DFT results

orthorhombic In₃Ba₄Ge in Pmm2 | r2SCAN | log moment slope with log volume 0.28 | hydrostatic bulk modulus 25.2 GPa
orthorhombic NbScO₄ in Pnc2 | r2SCAN | field gradient Vzz (Sc) -2.24 ×10²¹ V/m² | field gradient's asymmetry (Sc) 0.36 | quadrupole coupling size (Sc) 11.9 MHz | highest NQR line (Sc) 2.52 MHz | field gradient Vzz (Nb) -10.6 ×10²¹ V/m² | field gradient's asymmetry (Nb) 0.94
monoclinic C₇H₄F₂O₂ in P2₁/c | r²SCAN+rVV10 | nearest neighbours (H–O) 1.02 Å | nearest neighbours (C–H) 1.08 Å | nearest neighbours (C–O) 1.23 Å | nearest neighbours (C–F) 1.33 Å | nearest neighbours (C–C) 1.38 Å
orthorhombic Pd₂Ba₂Si in Fdd2 | r2SCAN | interband ε2 (3 eV) 8.5 | interband ε2 (5 eV) 6.5
hexagonal In₂CuMg₃Gd₃ in P6̄2m | r2SCAN | resistivity times mean free path along worst axis 59.6 ×10⁻¹⁶ Ω m²
monoclinic Np₃Cs₄Si₄O₁₇ in C2/m | r2SCAN | formation energy -3.0 eV/atom
La3IrIn3Si2 in P-62m | r2SCAN | shear modulus 51.3 GPa | Young's modulus 127 GPa | Poisson ratio 0.24 | density 7.70 g/cm³ | hydrostatic bulk modulus 80.5 GPa | universal anisotropy index 0.26
monoclinic RaCmCl₅ in C2/c | r²SCAN+rVV10 | other spins edge below the valence band top 0.21 eV | other spins edge above the conduction band bottom 0.84 eV